Calculated properties

MoPd4 [R-3m], neutral Pd vacancy (next to 12 Pd), 35-atom cell by DFT (PBEsol) => DOS within ~0.4 eV of E_F 1.143 states/eV per atom
Y2NiAl [P4/mmm] by DFT (PBEsol) => DOS within ~0.4 eV of E_F 0.635 states/eV per atom
ordered ZrPtSe3.5Te0.5 [P3m1] by HSE06+D3(BJ) => DOS within ~0.4 eV of E_F 0.106 states/eV per atom
SnSi5C2Ge4 [P1] by DFT (PBEsol) (remark: doubtful: it relaxed to a cell whose proportions differ from the given one's by over 8%) => DOS within ~0.4 eV of E_F 0.226 states/eV per atom
NbWV2S8 [P3m1] by rVV10 => DOS within ~0.4 eV of E_F 0.413 states/eV per atom, spin polarization ratio near the Fermi energy -22.04 %, largest single-site spin moment (m_max) 0.837 μ_B
Hf5Ti2C7 [P-1], Na substituting for Hf (site 3 of 3), 1 in 10 by MS-PBEl => DOS within ~0.4 eV of E_F 0.259 states/eV per atom
ordered W0.5Mo0.5GeSi [Amm2] by hybrid DFT (HSE06) => DOS within ~0.4 eV of E_F 0.083 states/eV per atom
SnSi3C2Ge2 [P3m1], Bi substituting for Si (next to 3 C and 1 Ge), 1 in 12 by DFT (PBEsol) => DOS within ~0.4 eV of E_F 0.123 states/eV per atom